DFT results

Formula  Functional  Remark  Result
P6$_3$/mmc rhodium monotelluride (10$\bar{1}$0) on P4$_2$/mnm tantalum dioxide (100)  r²SCAN+rVV10  -  work of interfacial separation 0.29 J/m²; minimum distance across the interface d$_{min}$ 2.94 angstrom; Φ(RhTe) − Φ(TaO$_2$) 0.07 eV
P2$_1$/c lanthanum disilicate (001) on Im$\bar{3}$m iron(100)  r²SCAN+rVV10  this method missed its lab check  bulk static dielectric constant of the film material along the film normal 10.7; bulk ε$_∞$ of the film material along the surface normal 3.27
P6/mmm yttrium disilicide (10$\bar{1}$0) on Cmce Bi$_2$TeO$_6$(111)  r²SCAN+rVV10  -  minimum distance across the interface d$_{min}$ 1.64 angstrom; interface dipole 0.85 eV
boron phosphide (110) contacted by gallium  DFT (r2SCAN)  -  energy per unit interface area 1.34 J/m²
Pnma nickel monosilicide (001)/Pnma molybdenum trioxide (100) interface  r²SCAN+rVV10 with HSE06 band edges  this method failed a lab check: a barrier's change between two metals on one substrate  Schottky barrier to the conduction band 0.27 eV; Schottky barrier to the valence band 2.93 eV
Fm-3m TmN(100) on I41/a CaMoO4(001)  r²SCAN+rVV10  -  work of interfacial separation 0.73 J/m²; minimum distance across the interface d$_{min}$ 2.30 angstrom; interface dipole -0.65 eV
Pnnm copper diselenide (101) on P4mm barium titanate (100)  r²SCAN+rVV10  this method failed a lab check: work of separation  work of interfacial separation 0.53 J/m²
silicon(111) contacted by zirconium monosilicide, with interfacial S  DFT (r2SCAN)  -  energy per unit interface area 0.40 J/m²